| Formula | Space group | Case | Method | Remark | low-field ordinary Hall constant at 295 K for a field applied along the a direction (positive if hole-like) [×10⁻¹⁰ m³/C] | low-field ordinary Hall constant at 295 K for a field applied along the b direction (positive if hole-like) [×10⁻¹⁰ m³/C] | Weak-field ordinary Hall constant at 295 K for a c-axis field (positive if hole-like) [×10⁻¹⁰ m³/C] | 295 K ordinary Hall coeff. (low field, avg. over directions, − for electrons, + for holes) [×10⁻¹⁰ m³/C] |
|---|---|---|---|---|---|---|---|---|
| orthorhombic Al3Pt5 | Pbam | r2SCAN-optimized geometry with lattice parameters c < a < b | PBEsol + Boltzmann transport with a constant relaxation time | the same calculation in r2SCAN missed its lab check on Hall coefficients for a constant mean free path | -7.20 | -2.28 | -2.15 | -3.88 |